Calculations on YCuO₃ in R3̄c with OFR2 (remark: doubtful: it includes the strain energy of another functional's geometry) yield a formation energy of -2.1 eV/atom.
With DFT-LDA, we obtain for Zr₈Au₄Zn₃Hg in Immm (remark: doubtful: it includes the strain energy of another functional's geometry) a formation energy of -0.5 eV/atom.